Calculated properties

[rev-vdW-DF2] cleavage of one Br atom from adsorbed HfNBr to form HfN* and Br* on the Hf/N termination of HfN(100) (remark: the program warned about an electronic state): length of the breaking Hf-Br bond in the transition state = 4.14 Å, transition-state imaginary-mode wavenumber with immobile slab atoms, sign dropped = 16 cm-1, q_Bader(ads) at the TS = -1.06 e, ZPE correction to the forward barrier = -0.01 eV
[rev-vdW-DF2] the reaction HfBr* → Hf* + Br* on Si-terminated HfSi(210) (axes b < c < a): length of the breaking Hf-Br bond in the transition state = 4.04 Å, transition-state imaginary-mode wavenumber with immobile slab atoms, sign dropped = 23 cm-1, q_Bader(ads) at the TS = -0.11 e, ZPE correction to the forward barrier = -0.01 eV